Relaxed structures from a DFT study of the ligand transfer F* + AlCl(CH3)2 → Cl* + AlF(CH3)2, which hands Cl to a top Sn atom (originally bonded to 5 O and 1 F) on fluorinated rutile SnO2(110), with 9.3 F per nm²

They can include metastable forms and reference structures, such as a clean host or a free molecule. Learned potentials proposed many of the starting structures, and made any amorphous part.

A slab (AlC2ClF24H6O84Sn48, net moment 0.2 μB), relaxed in r2SCAN+rVV10 with the first 78 atoms held:
166
Lattice="11.7086 0 0 4.0184 10.9974 0 0 0 30" pbc="T T F"
F 2.622 1.834 6.001
F 5.241 3.667 6.001
F 7.865 5.499 6.001
F 10.487 7.33 6.001
F 13.108 9.16 6
F 4.019 10.996 6
F 7.162 0.92 6.77
F 9.783 2.751 6.77
F 12.404 4.586 6.769
F 3.317 6.419 6.77
F 5.939 8.251 6.77
F 8.559 10.085 6.769
Sn 11.705 0.003 7.896
Sn 2.618 1.837 7.897
Sn 5.239 3.67 7.898
Sn 7.86 5.502 7.898
Sn 10.481 7.336 7.897
Sn 13.102 9.168 7.897
O 9.626 0.187 8.003
O 4.697 1.655 8.011
O 12.247 2.02 8.004
O 7.318 3.487 8.01
O 3.159 3.853 8.006
O 9.939 5.321 8.011
O 5.781 5.686 8.006
O 12.56 7.154 8.012
O 8.402 7.519 8.005
O 3.473 8.987 8.01
O 11.023 9.352 8.005
O 6.094 10.82 8.011
Sn 5.851 0.004 8.1
Sn 8.472 1.837 8.101
Sn 11.093 3.67 8.098
Sn 13.714 5.503 8.1
Sn 4.627 7.336 8.1
Sn 7.248 9.169 8.099
O 7.161 0.921 9.353
O 9.782 2.755 9.352
O 12.402 4.587 9.352
O 3.316 6.42 9.352
O 5.937 8.254 9.352
O 8.558 10.087 9.352
O 11.704 0.006 9.982
O 2.617 1.838 9.983
O 5.239 3.671 9.983
O 7.86 5.503 9.983
O 10.481 7.336 9.983
O 13.102 9.17 9.983
Sn 1.308 0.92 11.277
Sn 3.929 2.753 11.277
Sn 6.55 4.586 11.278
Sn 9.171 6.419 11.278
Sn 11.792 8.252 11.277
Sn 14.413 10.085 11.277
O 9.217 0.772 11.363
Sn 7.162 0.921 11.416
O 5.106 1.071 11.364
O 11.839 2.604 11.364
Sn 9.783 2.753 11.415
O 7.727 2.903 11.363
O 2.751 4.437 11.364
Sn 12.404 4.586 11.414
O 10.348 4.736 11.364
O 5.373 6.27 11.362
Sn 3.317 6.42 11.415
O 12.969 6.569 11.362
O 7.994 8.103 11.363
Sn 5.938 8.252 11.415
O 3.882 8.402 11.363
O 10.614 9.936 11.362
Sn 8.559 10.085 11.415
O 6.503 10.235 11.362
O 11.706 0.004 12.594
O 2.618 1.837 12.595
O 5.239 3.671 12.595
O 7.86 5.504 12.595
O 10.482 7.336 12.595
O 13.102 9.169 12.594
O 7.15 0.916 13.452
O 9.79 2.762 13.451
O 12.414 4.596 13.465
O 3.317 6.42 13.47
O 5.938 8.253 13.47
O 8.548 10.079 13.466
Sn 11.704 0.004 14.632
Sn 2.617 1.838 14.632
Sn 5.237 3.671 14.629
Sn 7.86 5.505 14.629
Sn 10.481 7.337 14.633
Sn 13.103 9.17 14.632
O 9.646 0.158 14.699
O 4.673 1.686 14.715
Sn 8.471 1.838 14.723
O 12.27 1.989 14.714
O 7.296 3.519 14.706
O 3.182 3.819 14.722
O 9.918 5.354 14.715
O 5.806 5.65 14.726
O 12.536 7.189 14.727
O 8.427 7.486 14.723
O 3.448 9.022 14.723
O 11.045 9.32 14.714
O 6.069 10.854 14.728
Sn 11.104 3.679 14.754
Sn 13.718 5.507 14.789
Sn 4.627 7.337 14.782
Sn 7.244 9.167 14.79
Sn 9.858 10.994 14.757
O 9.778 2.748 16.05
O 7.169 0.924 16.052
O 12.393 4.578 16.102
O 3.316 6.42 16.099
O 5.937 8.253 16.099
O 8.57 10.093 16.105
O 11.679 0.029 16.723
O 2.617 1.841 16.726
O 5.25 3.649 16.719
O 7.878 5.484 16.719
O 10.48 7.338 16.726
O 13.089 9.2 16.724
Sn 1.307 0.915 17.963
Sn 3.926 2.76 17.971
Sn 6.539 4.601 17.951
Sn 9.166 6.425 17.97
Sn 11.797 8.252 17.967
Sn 14.419 10.077 17.981
O 9.23 0.755 18.149
Sn 7.158 0.924 18.079
O 5.115 1.116 18.143
O 11.825 2.563 18.15
Sn 9.782 2.758 18.075
O 7.71 2.928 18.116
O 2.768 4.403 18.099
O 10.303 4.743 18.145
O 5.392 6.241 18.082
O 12.941 6.596 18.093
O 8.02 8.075 18.097
O 3.86 8.434 18.088
O 10.659 9.935 18.148
O 6.485 10.27 18.091
Sn 12.407 4.59 18.178
Sn 3.315 6.423 18.177
Sn 5.936 8.254 18.177
Sn 8.555 10.084 18.183
F 0.003 0.007 19.313
F 2.614 1.839 19.313
F 5.258 3.669 19.315
F 7.856 5.485 19.315
F 10.482 7.335 19.312
F 13.1 9.163 19.313
F 7.332 1.101 20.142
F 9.567 2.667 20.144
F 12.347 4.547 20.091
F 3.307 6.406 20.082
F 5.951 8.251 20.081
F 8.604 10.127 20.091
Al 8.518 1.785 21.307
Cl 9.656 0.123 21.918
H 7.313 3.934 21.907
H 12.092 2.881 22.066
C 7.589 3.023 22.446
H 10.879 4.191 22.582
C 11.299 3.206 22.72
H 6.665 2.581 22.828
H 8.184 3.327 23.309
H 10.968 2.576 23.531
